At the r2SCAN level, Mg36Hf4BiN3 (space group P-3m1, trigonal) shows a net moment of 0.00 μB per atom.

At the r2SCAN level, La2RhCu2 (space group Cmcm, orthorhombic) shows a net moment of 0.00 μB per atom.

At the PBE0 level, LiTl11Pa4F32 (space group Cm) shows a net moment of 0.00 μB per atom.

According to r2SCAN, LaSc2O4 (space group R-3m) has a net moment of 0.00 μB per atom.

At the HSE06+D3 level, CuBe2GaTe4 (space group I-42m, tetragonal) shows a net moment of 0.00 μB per atom.

According to r2SCAN, ScAu3Zn2 (space group P-3m1) has a net moment of 0.00 μB per atom.

At the r2SCAN+U level, Ca8Ni15SiO24(O2)8 (space group Cm, monoclinic) (remark: the magnetic order is undecided) shows a net moment of 0.00 μB per atom.

According to HSE06, SrMg5N4 (space group P-3m1, trigonal) has a net moment of 0.00 μB per atom.